Computed values

Within r²SCAN+D3(BJ), Se substituting for Br in HfCl2Br2 [P2/c] (1 in 12) is found to have a net spin magnetisation per cell of 1 μ_B and a largest atomic spin magnetic moment of 0.573 μ_B. Within DFT (PBEsol), the Zr_{Ta} defect (next to 8 Ta) in Ta8Pt [Fmmm] (1 in every 32 substituted) is found to have an energy of substitution of 0.42 eV. Within DFT (PBEsol), SiSn [P4322] is found to have a volume of 26.6 Å³ per atom. Within rev-vdW-DF2, the (11-20) surface of Cd5S2Se3 [R3m] (film thickness 8.5 Å) is found to have an electron affinity of 4.47 eV. Within vdW-DF-cx, the (100) surface of Pd6CuZn2 [Fmmm] (film thickness 6.0 Å) is found to have an E_vac − EF of 4.92 eV. The V_{Ag}^{0} defect in Ba2CaAg2S4 [C2/m] (36-atom supercell, referenced to the pure elements) was studied in DFT (r2SCAN) (remark: doubtful: it includes the strain energy of another functional's geometry), where its E_form equals 0.93 eV. A slab model of the (10-10) surface of Mg3Y2Au4 (approximately 8 Å thick, indexed in the ordered unit cell, with Ag on the outermost Au sites) was studied in HSE12 (remark: doubtful), where its density of states within about 0.2 eV of the Fermi energy equals 0.389 states/eV per atom. Within DFT (PBEsol), the (001) surface of HfTiSi2O8 [Immm] (9.6 Å film) is found to have an ionization potential (IP) of 6.99 eV. Hg5S2Te3 [I-4m2] was studied in DFT (LDA), where its stiffness matrix element C44 equals 15.69 GPa, its νH equals 0.385, its isotropic aggregate VP equals 2.958 km/s, its transverse acoustic velocity vT in polycrystalline form equals 1.279 km/s and its elastic-constant Debye temperature TD equals 138.3 K. Within DFT (PBEsol), the Cu_{Ni} defect in Ti2NiAu [P4mm] (1 in every 8 substituted) is found to have an energy of substitution of 0.20 eV. Within DFT (LDA), Zr5Ni2 [C2/c] (remark: doubtful: it includes the strain energy of another functional's geometry) is found to have a formation energy per atom of -0.19 eV per atom. Within DFT (PBEsol), the Cu_{Mg} defect in MgZnS2 [P-4m2] (1 in every 8 substituted) is found to have an energy of substitution of 3.06 eV. Cr8Rh [I4/mmm] was studied in DFT (PBEsol), where its density of states within about 0.2 eV of the Fermi energy equals 1.032 states/eV per atom, its Voigt–Reuss–Hill shear modulus equals 109.9 GPa, its E_VRH equals 291.1 GPa, its stiffness matrix element C11 equals 438.8 GPa, its stiffness matrix element C12 equals 211.4 GPa and its stiffness matrix element C13 equals 173.7 GPa. Within DFT (r2SCAN), the V_{In}^{0} defect in Rh2InP [Pmmn] (32-atom supercell, referenced to the pure elements) is found to have an E_form of 2.43 eV. The V_{Zr}^{0} defect (13-fold site) in Zr6RhSb2 [P31m] (periodic cell with 27 atoms) was studied in DFT (r2SCAN), where its mean radial shift ⟨Δr⟩ of the defect's first neighbours (negative if inward) equals -0.011 Å and its greatest distance moved by any host atom equals 0.101 Å. The (10-10) surface of Mg2Ga [P-62m] (film thickness 18.7 Å) was studied in vdW-DF2 (remark: doubtful: it includes the strain energy of another functional's geometry), where its surface energy σ equals 0.46 J m-2.